First-principles data

LAK on r²SCAN geometries run on amorphous In-Ga-Zn-O (In:Ga:Zn = 1:1:2), In atom (neighbours O at 2.10, 2.12, 2.23, 2.24 and 2.26 Å; nearest metal Ga at 3.11 Å; 1.98 Å from the defect) at an O vacancy with one H 3.6 Å away (charge 0; as H on metal; the missing O was bonded to 1 In, 1 Ga and 2 Zn; the metals nearest to the vacant site are In at 2.0 Å, In at 2.0 Å, Zn at 2.1 Å, Ga at 2.6 Å and Zn at 3.3 Å) (remark: a learned potential made the glass; it may ionize in a larger cell; this form is never the stable one in HSE06) finished: spin-up minus spin-down s-electron count in the atomic PAW sphere = 0.047 electrons, atomic p spin population (PAW sphere) = 0.033 electrons, local d spin magnetization in the PAW sphere = 0.009 electrons
HSE06 on r²SCAN geometries run on amorphous InGaO_x (In/Ga = 1/5), In atom (neighbours O at 2.11, 2.14, 2.16 and 2.19 Å; H at 2.33 Å; nearest metal Ga at 2.85 Å; 2.17 Å from the defect) with the most spin in its sphere at an O vacancy with one H 2.8 Å away (charge 0; as H on metal; the missing O was bonded to 1 In and 2 Ga; the metals nearest to the vacant site are Ga at 2.1 Å, In at 2.2 Å, Ga at 2.6 Å, In at 2.8 Å and Ga at 3.2 Å) (remark: a learned potential made the glass; this form is never the stable one in HSE06) finished: spin-up minus spin-down s-electron count in the atomic PAW sphere = 0.165 electrons, atomic p spin population (PAW sphere) = 0.068 electrons, local d spin magnetization in the PAW sphere = 0.012 electrons
r2SCAN run on amorphous InZnO_x (In/Zn = 1/5), O atom (neighbours Zn at 1.91 Å (which has 4 O), Zn at 1.92 Å (4 O), Zn at 2.12 Å (5 O), Zn at 2.14 Å (4 O); 2.78 Å from the defect) at an O vacancy with one H 2.1 Å away (charge 0; as H on metal; the missing O was bonded to 4 Zn; the metals nearest to the vacant site are Zn at 1.9 Å, Zn at 2.0 Å, Zn at 2.1 Å, Zn at 2.4 Å and Zn at 2.7 Å) (remark: a learned potential made the glass; it may ionize in a larger cell; this form is never the stable one in HSE06) finished: spin-up minus spin-down s-electron count in the atomic PAW sphere = 0.007 electrons, atomic p spin population (PAW sphere) = 0.045 electrons
LAK on r²SCAN geometries run on amorphous In-Ga-Zn-O (In:Ga:Zn = 1:3:2), O atom (neighbours Ga at 1.82 Å (which has 3 O), Ga at 1.89 Å (4 O), Zn at 2.00 Å (3 O); 2.74 Å from the defect) with the most spin in its sphere at an O vacancy with one H 4.2 Å away (charge 0; as H on metal; the missing O was bonded to 2 In and 1 Ga; the metals nearest to the vacant site are Ga at 1.9 Å, Zn at 1.9 Å, Zn at 2.3 Å, In at 3.1 Å and Ga at 3.8 Å) (remark: a learned potential made the glass; this form is never the stable one in HSE06) finished: spin-up minus spin-down s-electron count in the atomic PAW sphere = 0.008 electrons, atomic p spin population (PAW sphere) = 0.103 electrons
HSE06 on r²SCAN geometries run on amorphous GaZnO_x (Ga/Zn = 5/1), O atom (neighbours Ga at 1.86 Å (which has 5 O), Ga at 1.87 Å (3 O), Ga at 1.87 Å (4 O); 2.99 Å from the defect) at an O vacancy with one H 2.3 Å away (charge 0; as H on metal; the missing O was bonded to 3 Ga; the metals nearest to the vacant site are Ga at 1.8 Å, Ga at 2.0 Å, Ga at 2.2 Å, Ga at 3.1 Å and Zn at 3.4 Å) (remark: a learned potential made the glass; this form is never the stable one in HSE06) finished: spin-up minus spin-down s-electron count in the atomic PAW sphere = 0.006 electrons, atomic p spin population (PAW sphere) = 0.033 electrons
r2SCAN run on amorphous InZnO_x (In/Zn = 2/1), In atom (neighbours O at 1.99, 2.07 and 2.10 Å; nearest metal In at 2.99 Å; 2.8 Å from the defect) at an O vacancy holding one H (charge 0; as H on metal; the missing O was bonded to 3 In; nearest metals In at 2.1 Å, In at 2.2 Å, In at 2.8 Å, In at 2.9 Å and In at 3.5 Å) (remark: a learned potential made the glass; the structure isn't a minimum in HSE06; this form is never the stable one in HSE06) finished: spin-up minus spin-down s-electron count in the atomic PAW sphere = 0.054 electrons, atomic p spin population (PAW sphere) = 0.054 electrons, local d spin magnetization in the PAW sphere = 0.010 electrons
HSE06 on r²SCAN geometries run on amorphous In-Ga-Zn oxide (In:Ga:Zn = 2:1:2), H atom (neighbours Ga at 1.59 Å (which has 3 O), Zn at 1.76 Å (3 O); nearest O at 2.61 and 2.67 Å) at an O vacancy with one H 3.3 Å away (charge 0; as H on metal; the missing O was bonded to 1 In, 1 Ga and 1 Zn; the metals nearest to the vacant site are In at 1.7 Å, Zn at 2.1 Å, In at 2.2 Å, Ga at 3.4 Å and In at 3.5 Å) (remark: a learned potential made the glass; this form is never the stable one in HSE06) finished: spin-up minus spin-down s-electron count in the atomic PAW sphere = 0.001 electrons
LAK on r²SCAN geometries run on amorphous In-Ga-Zn-O (In:Ga:Zn = 5:1:6), Zn atom (neighbours O at 1.92, 1.94 and 1.97 Å; H at 1.86 Å; nearest metal Zn at 2.95 Å; 1.86 Å from the defect) at an O vacancy holding one H (charge 0; as H on metal; the missing O was bonded to 2 In and 2 Zn; nearest metals In at 1.6 Å, In at 2.1 Å, Zn at 2.3 Å, Zn at 3.1 Å and Zn at 3.5 Å) (remark: a learned potential made the glass; it may ionize in a larger cell; this form is never the stable one in HSE06) finished: spin-up minus spin-down s-electron count in the atomic PAW sphere = 0.005 electrons, atomic p spin population (PAW sphere) = 0.010 electrons, local d spin magnetization in the PAW sphere = 0.005 electrons